Within r²SCAN+rVV10, Cl8CsK2Ru (space group P2/m, no. 10) is found to have a mean atomic volume of 26.8 Å3/atom.

Br6RbSc2 (space group C2/m, no. 12) was studied in r²SCAN+rVV10, where its mean atomic volume equals 34.5 Å3/atom.

Hf3In2Zr2 (space group C2/m, no. 12) was studied in r²SCAN, where its mean atomic volume equals 22.1 Å3/atom.

O7P2Pu (space group Pa-3, no. 205) was studied in r²SCAN, where its mean atomic volume equals 17.1 Å3/atom.